First-principles data

PBEsol gives TaTi3Si4 in Pmmm, no. 47 (under uniaxial strain of -1% in the [001] direction) an a of 3.568 Å, a lattice constant b of 4.352 Å, a c-axis lattice parameter of 7.465 Å, a density ρ of 6.258 g/cm^3, an average nearest-neighbor distance of 2.574 Å and a shortest Si–neighbor distance in the first coordination shell of 2.555 Å. r2SCAN+D3(BJ) gives Ga8Se5S3 in P3m1, no. 156 an a of 3.689 Å, a c-axis lattice parameter of 31.80 Å, a density ρ of 4.647 g/cm^3 and an average nearest-neighbor distance of 2.405 Å.